compound & case & functional & net Bader charge of the ruthenium atom in the ground state [e] & Bader charge of Ru with the core hole (hole charge included) [e] \\
\hline
O(2×2)/Ru(0001) surface with hcp-site O at 1/4 ML coverage & surface Ru atom (bonded to 9 Ru, and to O and C of the adsorbate; 1.2 Å below the adsorbate-free surface's top heavy atom; one of 3 alike) beside intact adsorbed tricarbonyl(1,3-cyclohexadiene)ruthenium, coverage 0.99 per nm² & r2SCAN on r2SCAN+rVV10 geometries & 0.19 & -0.13 \\